BEEF-vdW gives Ge4 La2 Rh1 Ru3 (space group P-4m2) a mean density of states in a window of roughly ±0.4 eV centred on EF of 0.479 states/eV per atom.

LDA gives ordered Zr0.5Ti0.5N (space group P3m1) a mean density of states in a window of roughly ±0.4 eV centred on EF of 0.348 states/eV per atom.

r2SCAN gives LaAgAl4Ge2 (space group R-3m) a mean density of states in a window of roughly ±0.4 eV centred on EF of 0.222 states/eV per atom.

PBEsol gives the point defect V_Sc⁰ in Ba1 P1 Sc1 (space group P4/nmm) (24-atom supercell) a mean density of states in a window of roughly ±0.4 eV centred on EF of 1.028 states/eV per atom.

HSE06 gives the point defect Co_Fe (site 1 of 4) in Fe7 Ni6 Pt1 (space group P4/mmm) (14.3% Co substitution) (remark: doubtful: it relaxed to a cell whose proportions differ from the given one's by over 8%) a mean density of states in a window of roughly ±0.4 eV centred on EF of 0.340 states/eV per atom, an electron spin polarization in an energy window around EF of -32.56 %, a cell spin magnetic moment of 27.01 μB and a largest single-site spin moment (m_max) of 3.447 μB.

PBEsol predicts that Cs2 F5 Zn1 (space group P4/mmm) (remark: doubtful: the average over energy may be far from the value at the Fermi level itself, and can even change the other way) has a mean density of states in a window of roughly ±0.4 eV centred on EF of 0.639 states/eV per atom.

PBEsol predicts that the point defect V_Ir⁰ (next to 12 Ir) in Ir7 Pt1 (space group Fm-3m) (32-atom supercell) has a mean density of states in a window of roughly ±0.4 eV centred on EF of 1.094 states/eV per atom.

HSE06 gives the point defect V_N⁰ in N2 S1 Sb1 Ti4 (space group P-6m2) (32-atom supercell) a mean density of states in a window of roughly ±0.4 eV centred on EF of 0.428 states/eV per atom.

HSE06 predicts that the point defect Ge_Ga (site 2 of 3) in Ga4 Pd1 Pt3 Y2 (space group C222) (1 in every 12 substituted) has a mean density of states in a window of roughly ±0.4 eV centred on EF of 0.390 states/eV per atom.

PBEsol gives Au5 Ge3 Sr4 (space group Cm) (remark: doubtful: the average over energy may be far from the value at the Fermi level itself, and can even change the other way) a mean density of states in a window of roughly ±0.4 eV centred on EF of 0.343 states/eV per atom.

rVV10 predicts that the point defect I_Te (site 1 of 4) in Hf3 S2 Te4 (space group P3m1) (1 in every 16 substituted) has a mean density of states in a window of roughly ±0.4 eV centred on EF of 0.293 states/eV per atom.

HISS gives Al1 As3 Ni12 (space group P4/mmm) a mean density of states in a window of roughly ±0.4 eV centred on EF of 0.389 states/eV per atom.